{"compound": "Cr2Rh", "space_group": "Fd-3m", "method": "rev-vdW-DF2", "near-Fermi-level density of states (DOS, window half-width ≈ 0.2 eV) [states/eV per atom]": 0.800}
{"compound": "VRuIrPt", "space_group": "Pmmm", "system": "on the lattice of VFeIrPt", "method": "DFT-PBEsol", "near-Fermi-level density of states (DOS, window half-width ≈ 0.2 eV) [states/eV per atom]": 0.572, "mean Fermi speed [10⁵ m/s]": 4.723}
{"compound": "PrCoSi", "space_group": "P4/nmm", "method": "DFT-PBEsol", "near-Fermi-level density of states (DOS, window half-width ≈ 0.2 eV) [states/eV per atom]": 2.126, "spin polarization near the Fermi level [%]": 68.28, "maximum site-projected spin moment [Bohr magnetons]": 1.920}
{"compound": "SrMgAl4", "space_group": "P6/mmm", "system": "on the lattice of SrMgGa4", "method": "r2SCAN+SOC", "near-Fermi-level density of states (DOS, window half-width ≈ 0.2 eV) [states/eV per atom]": 0.433}
{"compound": "TiAlO3", "space_group": "R-3", "system": "+1% biaxial strain in the (0001) plane, other dimensions held", "method": "r2SCAN+D3(BJ)-ATM", "near-Fermi-level density of states (DOS, window half-width ≈ 0.2 eV) [states/eV per atom]": 0.398, "spin polarization near the Fermi level [%]": 100, "maximum site-projected spin moment [Bohr magnetons]": 0.736, "strain energy Es [meV/atom]": 3.368, "average in-plane stress (σxx + σyy)/2 (tensile > 0) [GPa]": 5.520}
{"compound": "Ti3AgN", "space_group": "P63/mmc", "method": "SCAN+rVV10", "near-Fermi-level density of states (DOS, window half-width ≈ 0.2 eV) [states/eV per atom]": 0.777}
{"compound": "CaRhPtO6", "space_group": "P312", "method": "PBEsol+SOC", "near-Fermi-level density of states (DOS, window half-width ≈ 0.2 eV) [states/eV per atom]": 0.503, "maximum site-projected spin moment [Bohr magnetons]": 0.908, "max. abs. orbital moment on a single atom [Bohr magnetons]": 0.082}
{"compound": "Pt2Mo-type MoNi2", "method": "DFT (LDA)", "near-Fermi-level density of states (DOS, window half-width ≈ 0.2 eV) [states/eV per atom]": 0.694, "mean Fermi speed [10⁵ m/s]": 3.949}
{"compound": "Zr2C", "space_group": "P-3m1", "method": "DFT-PBEsol", "near-Fermi-level density of states (DOS, window half-width ≈ 0.2 eV) [states/eV per atom]": 0.693, "orientationally averaged unscreened plasma frequency [eV]": 3.220, "intraband plasma energy for polarisation parallel to the basal plane [eV]": 3.627, "Drude ħω_p (c-axis component) [eV]": 2.191, "(ρλ)_avg over directions [10⁻¹⁶ Ω m²]": 18.20, "ρ0λ within the basal plane [10⁻¹⁶ Ω m²]": 14.93}
{"compound": "Pd2PtSn", "space_group": "P4/mmm", "method": "DFT-r2SCAN", "near-Fermi-level density of states (DOS, window half-width ≈ 0.2 eV) [states/eV per atom]": 0.223, "mean Fermi speed [10⁵ m/s]": 3.050}
{"compound": "Sr2BiO2", "space_group": "I4/mmm", "method": "DFT-HSE06", "near-Fermi-level density of states (DOS, window half-width ≈ 0.2 eV) [states/eV per atom]": 0.385}
{"compound": "YAuSn", "space_group": "P63mc", "method": "DFT-HSE06", "near-Fermi-level density of states (DOS, window half-width ≈ 0.2 eV) [states/eV per atom]": 0.130}
{"compound": "MgHfNi2", "space_group": "Fm-3m", "method": "SOGGA", "near-Fermi-level density of states (DOS, window half-width ≈ 0.2 eV) [states/eV per atom]": 0.656, "mean Fermi speed [10⁵ m/s]": 5.155, "arithmetic mean of the Voigt and Reuss shear moduli [GPa]": 59.99, "VRH-averaged elastic modulus E [GPa]": 157.6, "elastic stiffness c11 [GPa]": 197.8, "elastic stiffness c12 [GPa]": 112.5}
{"compound": "YScCu2Ga2", "space_group": "P-3m1", "system": "at 3 GPa", "method": "DFT-r2SCAN", "near-Fermi-level density of states (DOS, window half-width ≈ 0.2 eV) [states/eV per atom]": 0.378}
{"compound": "Ta2Ti3Ge", "space_group": "R-3m", "system": "on the lattice of Ta2V3Ge", "method": "DFT-HSE06", "near-Fermi-level density of states (DOS, window half-width ≈ 0.2 eV) [states/eV per atom]": 0.775}
{"compound": "LaNi2Si", "space_group": "R-3m", "method": "DFT-r2SCAN", "near-Fermi-level density of states (DOS, window half-width ≈ 0.2 eV) [states/eV per atom]": 0.608, "mean Fermi speed [10⁵ m/s]": 4.590}
{"compound": "NbCr2C2", "space_group": "R-3m", "method": "DFT-PBEsol", "near-Fermi-level density of states (DOS, window half-width ≈ 0.2 eV) [states/eV per atom]": 0.907, "arithmetic mean of the Voigt and Reuss shear moduli [GPa]": 104.1, "VRH-averaged elastic modulus E [GPa]": 275.9, "elastic stiffness c11 [GPa]": 476.0, "elastic stiffness c12 [GPa]": 130.0, "elastic stiffness c13 [GPa]": 179.9}
{"compound": "MnPtCu2", "space_group": "I4/mmm", "system": "+1.5% uniaxial strain along [110]", "method": "DFT-HSE06", "near-Fermi-level density of states (DOS, window half-width ≈ 0.2 eV) [states/eV per atom]": 0.268, "spin polarization near the Fermi level [%]": -24.86, "maximum site-projected spin moment [Bohr magnetons]": 4.380, "strain energy Es [meV/atom]": 1.530, "applied uniaxial stress (σ > 0 for tension) [GPa]": 2.280}
{"compound": "Sc2GeSe", "space_group": "P6_3/mmc", "system": "on the lattice of Sc2GeTe", "method": "AM05", "near-Fermi-level density of states (DOS, window half-width ≈ 0.2 eV) [states/eV per atom]": 0.214}
{"compound": "Hf2NbC3", "space_group": "P-3m1", "system": "+1.6% uniaxial strain along [0001], other dimensions held", "method": "AM05", "near-Fermi-level density of states (DOS, window half-width ≈ 0.2 eV) [states/eV per atom]": 0.273}
{"compound": "Ra2YMoO6", "space_group": "Fm-3m", "method": "PBEsol+U", "near-Fermi-level density of states (DOS, window half-width ≈ 0.2 eV) [states/eV per atom]": 0.347}
{"compound": "SrPtGe3", "space_group": "I4mm", "system": "at 5 GPa", "method": "BEEF-vdW", "near-Fermi-level density of states (DOS, window half-width ≈ 0.2 eV) [states/eV per atom]": 0.331}
{"compound": "CoNi2Ge3", "space_group": "P4/mmm", "method": "LAK", "near-Fermi-level density of states (DOS, window half-width ≈ 0.2 eV) [states/eV per atom]": 0.328, "spin polarization near the Fermi level [%]": 13.82, "maximum site-projected spin moment [Bohr magnetons]": 1.212}
{"compound": "Ba2FeTaO6", "space_group": "Fm-3m", "system": "on the lattice of Ba2AlTaO6", "method": "BLYP", "near-Fermi-level density of states (DOS, window half-width ≈ 0.2 eV) [states/eV per atom]": 0.135, "spin polarization near the Fermi level [%]": 16.97, "maximum site-projected spin moment [Bohr magnetons]": 3.979}
{"compound": "ZrHfSe2Te2", "space_group": "P2/m", "method": "DFT (LDA)", "near-Fermi-level density of states (DOS, window half-width ≈ 0.2 eV) [states/eV per atom]": 0.235}
{"compound": "SnWMoSe6", "space_group": "Cm", "system": "on the lattice of SnWMoS6", "method": "mTASK", "near-Fermi-level density of states (DOS, window half-width ≈ 0.2 eV) [states/eV per atom]": 0.117}
{"compound": "Na3HgF6", "space_group": "R3", "method": "optPBE-vdW", "remark": "doubtful: the average over energy may be far from the value at the Fermi level itself, and can even change the other way", "near-Fermi-level density of states (DOS, window half-width ≈ 0.2 eV) [states/eV per atom]": 1.038}
{"compound": "TiPtAl2", "space_group": "P4/mmm", "system": "on the lattice of TiNiAl2", "method": "DFT-HSE06", "near-Fermi-level density of states (DOS, window half-width ≈ 0.2 eV) [states/eV per atom]": 0.259, "mean Fermi speed [10⁵ m/s]": 5.433}
{"compound": "TaRhPdAg", "space_group": "Pmmm", "method": "DFT (LDA)", "near-Fermi-level density of states (DOS, window half-width ≈ 0.2 eV) [states/eV per atom]": 1.116, "mean Fermi speed [10⁵ m/s]": 2.665}
{"compound": "TiMoSi", "space_group": "Ima2", "method": "DFT-PBEsol", "near-Fermi-level density of states (DOS, window half-width ≈ 0.2 eV) [states/eV per atom]": 0.696, "arithmetic mean of the Voigt and Reuss shear moduli [GPa]": 112.2, "VRH-averaged elastic modulus E [GPa]": 283.7, "orientationally averaged unscreened plasma frequency [eV]": 2.320, "(ρλ)_avg over directions [10⁻¹⁶ Ω m²]": 25.64, "Poisson's ratio from the Hill-averaged bulk and shear moduli": 0.265}
{"compound": "Sc3HfSb2C2", "space_group": "P3m1", "method": "DFT-HSE06", "near-Fermi-level density of states (DOS, window half-width ≈ 0.2 eV) [states/eV per atom]": 0.420}
{"compound": "ZrNbCN", "space_group": "P2_1/m", "method": "r2SCAN+D3(BJ)-ATM", "near-Fermi-level density of states (DOS, window half-width ≈ 0.2 eV) [states/eV per atom]": 0.318}